Computed values

Compound & System & Theory & Remark & Oxygen-17 quadrupolar coupling C_Q [MHz] \\
\hline
low-density non-crystalline InGaZnO4 (mass density 5.53 g/cm³) & O atom (bonded to 1 In and 3 Zn; to 2 In and 3 Zn without the defect; 3.66 Å from the defect) at an O vacancy (charge +2; the missing O was bonded to 1 In, 1 Ga and 1 Zn; nearest metals Ga at 2.0 Å, Zn at 2.1 Å, In at 2.3 Å, Ga at 2.6 Å and Ga at 3.3 Å) & LAK on r2SCAN geometries & such values missed their lab check; a learned potential made the glass; includes a lasting rearrangement of the glass & -3.68 \\